We ran HSE06 on Ba₁₃Sn₈Si₆As₂₂ (No. 121) and found that its computed band gap E_g is 1.2 eV.
When Rh12IrPt3 (P4/mmm) is calculated with r²SCAN, the lightness in the CIE L*a*b* color space is 92, the a* is 0.00, the CIELAB yellow-blue coordinate b* is 3 and the C* is 3.
When LuYS₃ (No. 63) is calculated with r2SCAN shifted to the HSE06 gap, the refractive index extrapolated to infinite wavelength is 2.55, the ε_∞ is 6.52, the index of refraction n for 589 nm light is 2.73, the static electronic birefringence is 0.088, the birefringence value (Δn) at λ = 589 nm is 0.115 and the energy at which direct absorption first reaches 1 per micrometre is 2.67 eV.
When CuInAl (No. 129) is calculated with r²SCAN, the Drude plasma frequency is 7.52 eV, the root mean square (RMS) electron velocity on the Fermi surface is 11.6 ×10⁵ m/s, the product of electrical resistivity ρ and carrier mean free path λ is 10.6 ×10⁻¹⁶ Ω m², the lowest Drude plasma frequency is 6.87 eV, the maximum Drude plasma frequency is 7.82 eV and the resistivity–mean free path product along the best axis is 9.91 ×10⁻¹⁶ Ω m².
We ran HSE06 on Sn3Bi3Sb (P-1) and found that its computed E_g^SOC is 0.00 eV.
We ran r2SCAN+rVV10 on C24H16N2 (Cm) and found that its bulk modulus divided by modulus of rigidity is 2.44, its longitudinal elastic wave velocity (v_l) is 3.83 km s⁻¹, its S-wave velocity V_S is 1.97 km s⁻¹, its mean sound velocity v_m is 2.21 km s⁻¹, its T_D is 313 K and its glass limit of κ_lat is 0.98 W m⁻¹ K⁻¹.
When Bi₂P₄O₁₃ (No. 15) is calculated with r²SCAN, the electron density-of-states effective mass is 5.0 mₑ, the electron effective density of states (Nc) at 300 K is 2.8e+20 cm^-3, the energy separation to the next conduction band is 0.06 eV, the hole mass is 3.7 mₑ, the hole density-of-states effective mass is 4.4 mₑ and the effective valence band density of states (300 K) is 2.3e+20 cm^-3.
We ran r2SCAN+U on Fe₂₃O₂₅ (No. 2) and found that its effective valence band density of states (300 K) is 7.8e+20 cm^-3, its energy offset ΔE to the next same-spin valence band is 0.08 eV and its energy distance to the opposite-spin VBM is 0.09 eV.
When Ca7TiN6 (Ibam) is calculated with r²SCAN, the zz component of the Ti electric-field-gradient tensor in its principal axis system is 6.10 ×10²¹ V/m², the electric field gradient asymmetry η at the titanium nucleus is 0.01, the Ti NQCC (absolute value) is 36.4 MHz and the maximum titanium nuclear quadrupole resonance (NQR) frequency is 7.81 MHz.
When Sr₃Pt₂Cu₄ (No. 12) is calculated with r²SCAN, the ΔH_f is -0.4 eV/atom.
When Ni₂ZnGa₂ (No. 127) is calculated with r²SCAN, the unscreened free-carrier plasma energy ħω_p is 5.04 eV, the lowest principal unscreened plasma frequency is 4.79 eV, the ħω of the lowest plasmon is 13.91 eV, the −Re(ε)/Im(ε) at a wavelength of 633 nm is 0.14, the total solar absorptance of an opaque surface is 42 % and the visible transmittance T_vis at a film thickness of 10 nm is 21 %.
When ordered Ba₀.₅Sr₀.₅Zn₅ (No. 47) is calculated with r²SCAN, the Sr NQCC (absolute value) is 5.86 MHz and the maximum strontium nuclear quadrupole resonance (NQR) frequency is 0.892 MHz.
When Sc₂SnS (No. 160) is calculated with r²SCAN, the Drude plasma frequency is 4.14 eV, the root mean square (RMS) electron velocity on the Fermi surface is 4.94 ×10⁵ m/s, the product of electrical resistivity ρ and carrier mean free path λ is 15.1 ×10⁻¹⁶ Ω m², the lowest Drude plasma frequency is 3.24 eV, the maximum Drude plasma frequency is 4.53 eV and the resistivity–mean free path product along the best axis is 13.1 ×10⁻¹⁶ Ω m².
When LaMg6Sn2 (P4/mmm) is calculated with r²SCAN (remark: metallic, and in good metals electrons carry most of the heat), the bulk modulus divided by modulus of rigidity is 1.93, the longitudinal elastic wave velocity (v_l) is 4.56 km s⁻¹, the S-wave velocity V_S is 2.52 km s⁻¹, the mean sound velocity v_m is 2.81 km s⁻¹, the T_D is 287 K and the glass limit of κ_lat is 0.63 W m⁻¹ K⁻¹.
When VMo₂ (No. 12) is calculated with r²SCAN, the Re ε_r at 633 nm wavelength is -0.26 and the imaginary part of the dielectric function at 633 nm is 28.
When Zr3NbFe8 (R3m) is calculated with r²SCAN, the bulk modulus B is 143 GPa.